First-principles data

Pt-Cu-In compound Pt$_{6}$Cu$_{2}$In in P4$_{2}$/mnm; r²SCAN; energy of formation -0.25 eV per atom